Li₃H₃N₂ (Pm), S at the N position (SN) (4-fold site), 1 in 8
functional: MACE-MPA-0 (machine-learned potential)
substitution energy: -1.50 eV

GaLaSrO₄(100) surface (I4mm), 7.7 Å film
functional: DFT-r2SCAN
electron affinity: 1.47 eV

tetragonal perovskite RuSrO₃ (I4/mcm), Hf at the Ru position (HfRu), 1 in 8
functional: DFT-HSE06
net spin moment of the cell: 14 μB
largest spin moment on one atom: 1.386 μB

AlZr₂Hf₄As₂ (Amm2)
functional: DFT-HSE06
density of states within about 0.4 eV of the Fermi level: 0.259 states/eV per atom
energy of mixing from Zr6AlAs2 and Hf6AlAs2 in the P-62m structure: 25.92 meV/atom